Calculated properties

HSE06 on r2SCAN geometries gives aluminum interstitial at the 30° Shockley partial in Si (No. 227) (Burgers vector 1/6⟨112⟩, line along ⟨110⟩, glide plane (111), core structure: glide set, with its core atoms paired along the line, one defect per 15.4 Å of line) (remark: the same calculation in r2SCAN missed its lab check) a dislocation binding energy of the defect with charge +1, positive if attractive of 1.32 eV.

r2SCAN + SOC + Boltzmann transport gives Li2RhAl (F-43m) (remark: the same calculation in r2SCAN missed its lab check) a phonon-limited electrical resistivity at 295 K of 7.53 μΩ-cm, a phonon-limited electrical resistivity at 373 K of 9.89 μΩ-cm and a phonon-limited electrical resistivity at 673 K of 18.7 μΩ-cm.

ωB97M(2) with measured sublimation enthalpies and rev-vdW-DF2's formation energy of the solid predicts that the reaction 3 Ir(acac)3(g) + 5/3 Si3H8(g) → Ir3Si5(s) + 9/2 CH3CHCH2(g) + 9 CH2CO(g) + 9/2 C2H4(g) + 9/2 CO2(g) + 20/3 H2(g) (acac: acetylacetonate) (remark: the same calculation in ωB97M-V missed its lab check) has a ΔH_rxn(298 K) of 9.12 eV.

r2SCAN+rVV10 gives the reaction Si-O + H2O → Si-OH + H-O of one molecule with one Si-O bond in SiO2 glass of ordinary density modelled by the bond-switching method (scissile bond of 1.64 Å chosen to give a low-energy product, attacked Si center 4-fold coordinated by O, departing O 2-fold by Si with a bond angle of 143°) (remark: this method missed its lab check on reaction energies; the glass is a bond-switching model) an overall reaction energy from the free gas molecule and guest-free glass to the product (negative if downhill) of -0.96 eV.

PBEsol ΔSCF on r2SCAN+rVV10 geometries gives an N atom (in C9H24HfN3; bonded to 2 C and Hf) of the adsorbed product of the step O-H* + Hf(NEtMe)4 → O-Hf(NEtMe)3* + HNEtMe on bixbyite-phase In2O3(111) after hydroxylation, with 3.4 OH/nm² in bridging positions (adsorbed at an areal density of 0.56/nm²) (remark: not checked against measurements; the product may have lower forms) a N 1s core-level shift relative to N bonded to 2 C and one Hf in gas-phase Hf(NEtMe)4 of -1.33 eV.

r2SCAN with half a core hole gives an O atom (neighbours Ga at 1.86 Å (which has 3 O), Ga at 1.89 Å (5 O), Zn at 1.93 Å (4 O); 2.48 Å from the defect) at an O vacancy (charge 0; the missing O was bonded to 2 Ga and 1 Zn; nearest metals Ga at 1.5 Å, Ga at 1.6 Å, Zn at 2.1 Å, Zn at 3.4 Å and Ga at 3.5 Å) in amorphous In-Ga-Zn oxide (In:Ga:Zn = 1:2:1) (1 eV broadening, energy scale calibrated to ZnO's measured peak) (remark: such values missed their lab check; a learned potential made the glass) a rising-edge energy at 0.25 Mb in the O K-edge absorption spectrum of 532.00 eV, an absorption-weighted mean photon energy ⟨E⟩ at the O K edge from 528 to 548 eV of 539.32 eV, an O K-edge XANES peak energy (peak 1 of 4) of 534.4 eV, an O K-edge NEXAFS peak energy (2nd peak out of 4) of 536.4 eV, a hν at O K-edge XAS peak 3 of 4 of 538.6 eV and a position of the 4th of 4 absorption peaks at the O K edge of 543.5 eV.

r2SCAN+rVV10 gives the reaction SiHCl* → Si* + HCl(g) (elimination from an adsorbed fragment; the group's Cl leaves with one of its own H atoms) bridging the two atoms of one dimer (Ge and Ge) on otherwise hydrogen-terminated Si(001) 2x1 surface whose outermost substrate layer is Ge (lateral cell area of 2.36 nm²) (remark: not checked against measurements) a reaction energy ΔEr to the isolated products of 2.43 eV, an E_rxn, adsorbed final state, no desorption of 2.33 eV and an energy required to desorb the gaseous product of 0.11 eV.

RPBE predicts that C (No. 227) (tensile loading in the [211] direction, uniaxial stress state) has a true stress at 13.8% tensile strain of 85.6 GPa, a true stress at 14.4% tensile strain of 85.2 GPa and a true stress at 15% tensile strain of 80.9 GPa.

CCSD(T)//PBE0-D3(BJ) predicts that the gas-phase reaction V(NtBu)Br3 → V(NtBu)Br2 + Br has a ΔH_diss(298 K) of the bond of 285.6 kJ mol⁻¹.

DD-PBE0 on r2SCAN+rVV10 geometries gives Ge-doped BaTiO3 perovskite (1 Ge replacing Ti per 8 f.u.) (relaxed to zero stress, R3m symmetry) (remark: not checked against measurements) a calculated band gap of 3.81 eV.

RPBE gives P at the Σ19 (116)[1-10] symmetric tilt grain boundary in bcc Mo (one solute atom per 0.61 nm²) (remark: the same calculation in r2SCAN missed its lab check) an E_seg at the most favorable segregation site, relative to a substitutional site in bulk Mo (negative if bound) of -2.32 eV.

GGA-PBEsol gives layered hexagonal (held flat) AlN with Er on 8.33% of the cation sites (stress-free, one quasi-random Al44Er4N48 cell) (remark: the same calculation in HSE06 missed its lab check; 4f levels left out) a calculated band gap (counting any defect levels) of 2.82 eV.

vdW-DF2 gives H2S/TiN(100), clean surface (molecularly adsorbed at 0.86 per nm²) (remark: the same calculation in r2SCAN+rVV10 missed its lab check) an adsorption energy, negative when adsorption is favourable of -0.43 eV.

r²SCAN predicts that the 90° Shockley partial in ZnS (F-43m) (Burgers vector 1/6⟨112⟩, line along ⟨110⟩, glide plane (111), core structure: glide set, unreconstructed, dipole array with cores 18 Å apart) (remark: not checked against measurements) has a shortest Zn–S bond at the S dislocation core of 2.23 Å and a length of the most extended zinc–sulfur bond at the sulfur core of 2.48 Å.

LAK on r2SCAN geometries gives an O atom (bonded to 1 In and 3 Zn at 1.92 to 2.11 Å) in amorphous indium-zinc oxide (1:1 In:Zn) (defect-free, melt-quenched sample 3) (remark: such values missed their lab check; a learned potential made the glass) an oxygen-17 quadrupolar coupling C_Q of 1.66 MHz.

rev-vdW-DF2 gives XeF2 adsorbed on bare Cu(111) (coverage 1.14 per nm², reacted: split into Xe (unbound) and 2 × F (on Cu), 2 Xe-F bonds opened) (remark: the same calculation in r2SCAN+rVV10 missed its lab check) an adsorption energy with surface reaction, referenced to the gas-phase molecule (exothermic negative) of -4.40 eV.